[r2SCAN on r2SCAN+rVV10 geometries] bare cubic TaN(100), distorted, reacted NF3 (split into N (on Ta) and 3 × F (on Ta)), coverage 0.65 per nm² (remark: the thin slab distorts; the surface is metastable, as it has a lower form; other products may be lower): surface work function in the presence of the adsorbate = 4.23 eV
[ωB97M-V without VV10//ωB97X-D3(BJ)] gaseous Mo(NH2)3, name: triamidomolybdenum (remark: not checked against measurements): average static electronic dipole polarizability = 11.0 Å^3